- Pt<sub>4</sub>Pd<sub>3</sub> (space group No. 71): PBEsol DOS near E<sub>F</sub> (about ±0.4 eV) 1.582 states/eV per atom
- Ir<sub>8</sub>SiO<sub>15</sub> (space group No. 146), close pair: HSE06 (remark: doubtful: it includes the strain energy of another functional's geometry) defect pairing energy (negative when pairing is favourable) 2.708 eV
- Ru<sub>3</sub>CuAl<sub>4</sub> (space group No. 123), neutral O<sub>i</sub> center, 32-atom cell: HSE06 DOS near E<sub>F</sub> (about ±0.4 eV) 0.258 states/eV per atom
- Fe<sub>4</sub>PdNi<sub>5</sub> (space group No. 47), (110) face, 8.2 Å film: HSE06 (remark: doubtful: it includes the strain energy of another functional's geometry) E<sub>surf</sub> 1.80 J m⁻²
- MnFeIr2Co2Ga2 (space group P-4m2), Ti substituting for Mn, 1 in 4: r²SCAN DOS near E<sub>F</sub> (about ±0.4 eV) 0.345 states/eV per atom, electron spin polarization in an energy window around E<sub>F</sub> 20.99 %, total spin moment per cell 33.81 μB, maximum atom-resolved spin moment 3.529 μB
- V<sub>12</sub>IrRh<sub>3</sub> (space group No. 202): mBEEF (remark: doubtful: it includes the strain energy of another functional's geometry) energy of mixing ΔE<sub>mix</sub> (reference states: V<sub>3</sub>Ir and V<sub>3</sub>Rh, both in space group Pm-3n) -0.025 meV per atom
- AlPSe<sub>3</sub> (space group No. 146), isolated sheet, 4 layers: HSE06+D3(BJ) (remark: doubtful) valence band maximum below the vacuum level 3.62 eV
- Ir<sub>3</sub>Al<sub>4</sub> (space group No. 166), (0001) face, 13.5 Å film: HSE06 (remark: doubtful: it includes the strain energy of another functional's geometry) E<sub>surf</sub> 1.70 J m⁻²
- CrRh<sub>2</sub> (space group No. 141): PET-OMat-S (machine-learned potential) E<sub>f</sub> -0.10 eV atom⁻¹
- Hf<sub>2</sub>ZrCo<sub>4</sub>Si<sub>4</sub> (space group No. 71): r²SCAN DOS near E<sub>F</sub> (about ±0.4 eV) 0.620 states/eV per atom
- Zn<sub>2</sub>Sn<sub>2</sub>P<sub>3</sub>As (space group No. 5): HSE06 (remark: doubtful: it includes the strain energy of another functional's geometry) E<sub>f</sub> -0.26 eV atom⁻¹
- GaB<sub>2</sub>P<sub>2</sub>Sb (space group No. 156), (11-20) face, 3.6 Å film: LDA EA 4.27 eV